Compound; Space group; Case; Theory; Remark; Result
transformation of HCl plus GeH2(GeH3)2 into GeH2Cl(GeH3) plus GeH4 under aqueous conditions; -; 1 M undissociated species in pure water, implicit solvent only; LC-ωPBE-D3(BJ)/SMD//B3LYP-D4; checked against only a few measurements; Gibbs energy of reaction at 25 °C -38.8 kJ/mol
N dopant at the O site of amorphous In-Zn-O with cation ratio In:Zn = 2:1; -; oxygen position formerly bound to one zinc (2.09 Å) and three indium atoms (2.15, 2.17, 2.21 Å); DD-PBE0; "a learned potential made the glass; not checked against measurements, and a related check on crystals missed; a single hole may be bound too weakly; one site in one model"; "transition level below conduction band (+1/0) 0.30 eV; transition level below conduction band (0/-1) 0.67 eV; transition level above valence band (+1/0) 2.16 eV; transition level above valence band (0/-1) 1.79 eV"
single CH4 molecule on suspended graphene with one H-terminated nanopore (one six-atom ring missing, one H on each of 6 rim atoms); -; -; RPBE-D3(0) on r2SCAN+rVV10 geometries; "r2SCAN+rVV10 missed its lab check on the few such cases measured; partly strain, at r2SCAN+rVV10's lattice constant"; "energy relative to the free gas (at the transition state for passing through) 2.57 eV; barrier to pass through the sheet from its physisorption well 2.76 eV"
reaction Rh(cod)Cp(g) + 26 HCOOH(g) → Rh(s) + 39 CO(g) + 43/2 H2(g) + 13 H2O(g); -; cod: 1,5-cyclooctadiene; ωB97M-V with measured sublimation enthalpies; this method missed its lab check; reaction enthalpy at 298 K 24.29 eV
CH2C(O)CHCC(C)CC adsorbate on Ru(10-11); -; -; rev-vdW-DF2; -; "shortest bond from adsorbate C to surface Ru 1.99 Å; shortest bond from adsorbate O to surface Ru 2.09 Å; longest C-C bond length within the adsorbate 1.48 Å; C-O bond length within the adsorbate 1.37 Å"
W; Im-3m; Cr on W's site; DFT (PBEsol); this method missed its lab check; isotropic principal value of the elastic dipole (positive if it expands the crystal) -7.7 eV
AlMe2Cl adsorbed on amorphous SiO2 with 4.1 F per nm²; -; associative (non-dissociative) adsorption at 0.69 nm⁻²; HSE06-D3//r2SCAN+rVV10; "not checked against measurements; one small patch, and a learned potential made the glass; the surface is metastable, as it has a lower form; at best metastable, as a reacted form is lower in r2SCAN+rVV10"; adsorption energy (against half a free [AlMe2Cl]2 molecule) -0.03 eV
TaC; Fm-3m; B migration by the interstitial mechanism; r2SCAN + harmonic transition-state theory; "not checked against measurements; most of the impurity would be trapped at vacancies, so a measured diffusivity would be lower"; "log10 of the diffusivity in m²/s (100 °C) -24.3; log10 of the diffusivity in m²/s (400 °C) -16.5; log10 of the diffusivity in m²/s (800 °C) -12.9; activation energy of diffusion (Arrhenius slope at 400 °C) 1.29 eV; log10 of the diffusion prefactor D0 in m²/s (400 °C) -6.9"
amorphous InGaZnO4; -; "H atom (neighbours Zn at 1.72 Å (which has 3 O), Zn at 1.82 Å (4 O); nearest O at 2.49 and 2.65 Å) at interstitial H (charge -1; as H on metal; nearest metals Zn at 1.7 Å, Zn at 1.8 Å, Ga at 3.0 Å, Ga at 3.0 Å and Zn at 3.2 Å)"; LAK on r2SCAN geometries; "such values missed their lab check, which had only other elements; a learned potential made the glass; usually not the lowest form at this charge"; "quadrupole coupling C_Q of ²H -0.033 MHz; field-gradient asymmetry η 0.85"
bare (0001) surface of α-Al2O3; -; "surface Al atom (bonded to 3 O, and to O of the adsorbate; 0.2 Å above the adsorbate-free surface's top heavy atom) beside intact adsorbed N2O, adsorbed at an areal density of 0.73/nm²"; r2SCAN+rVV10; -; "shortest bond length Al-O 1.70 Å; longest bond length Al-O 1.71 Å; bond length Al-O (to the adsorbate) 2.04 Å"
the gas-phase dissociation Al(CF3)Cl⁺ (rearranged) → AlCl⁺ + CF3; -; -; ωB97M-V//ωB97X-D3(BJ); not checked against measurements; dissociation energy at 0 K 4.12 eV
gas-phase reaction Ti(OMe)4(thf) → Ti(OMe)4 + THF; -; thf: tetrahydrofuran; r2SCAN-D4//PBE0-D3(BJ); not checked against measurements; bond dissociation enthalpy at 298 K 42.2 kJ/mol
bare rutile SnO2(110); -; ordered monolayer of the thiol C18H38S (R-SH → RS* + H*, R = octadecyl, H* on a surface anion), 2.33 molecules per nm², 1 per cell; rev-vdW-DF2; "this kind of calculation missed its lab check; sensitive to the slab's thickness; such tilts were far too large"; tilt of the tails from the surface normal 66 degrees
orthorhombic scandium monogermanide; No. 63; orientation-averaged, single crystal, diffuse surface scattering (p = 0); PBEsol + a Boltzmann size-effect model; "not checked against measurements; its bulk resistivity comes from a calculation that missed its lab check"; "thin-film resistivity at 295 K (5 nm thick) 63.6 μΩ cm; thin-film resistivity at 295 K (10 nm thick) 47.8 μΩ cm; thin-film resistivity at 295 K (20 nm thick) 39.6 μΩ cm; thin-film resistivity at 295 K (50 nm thick) 34.9 μΩ cm"
tetragonal Ni5La2C3; No. 127; geometry optimized at the r²SCAN level; DFT (PBEsol); -; "product ρλ of resistivity and mean free path (constant mean free path, along a) 68.9 ×10⁻¹⁶ Ω m²; product ρλ of resistivity and mean free path (constant mean free path, along c) 72.5 ×10⁻¹⁶ Ω m²; product ρλ of resistivity and mean free path (constant mean free path, from the conductivity's mean over directions) 70.1 ×10⁻¹⁶ Ω m²"
gaseous LaH(OMe)2; -; name: hydridodimethoxolanthanum; PBE0-D3(BJ)//ωB97X-D3(BJ); not checked against measurements; "vertical ionization energy 8.00 eV; adiabatic ionization energy (the cation is rearranged) 6.83 eV; vertical electron affinity 0.52 eV; adiabatic electron affinity 0.57 eV; anion vertical detachment energy 0.68 eV"